Crystal & Space group & Case & Theory & Remark & Formation energy [eV] \\
\hline
Pd$_{9}$Ag$_{2}$Sn intermetallic & No. 123 & neutral interstitial He (He$_{i}$), 24-atom cell, from the pure elements & SevenNet-l3i5 (machine-learned potential) & - & 1.7 \\
indium aluminum antimonide InAl$_{3}$Sb$_{4}$ & No. 121 & neutral In-on-Al antisite defect (InAl) (site 2 of 2), 32-atom cell, from the pure elements & r²SCAN+SOC & doubtful: it includes the strain energy of another functional's geometry & 0.1 \\
CoPd5As & P4/mmm & neutral Pd-on-As antisite, 28-atom cell, from the pure elements & DFT-PBEsol & - & 2.9 \\
Nb6WC2N5 & P1 & neutral N vacancy (site 5 of 5), 28-atom cell, from the pure elements & DFT-HSE06 & doubtful: it includes the strain energy of another functional's geometry & 4.0 \\